Computed values

B2 Ga1 N1 P2 (P3m1) by r²SCAN → formation energy -0.51 eV/atom
Bi2 Se6 Sr3 (R-3m) by r2SCAN+D3(BJ) → hole mass (harmonic mean over directions) 0.670 m_e